Calculated properties

| compound | symmetry | theory | volume [Å³ per atom] |
|---|---|---|---|
| hexagonal Bi1 Cl1 Ga2 | P-6m2, #187 | optB88-vdW | 30.4 |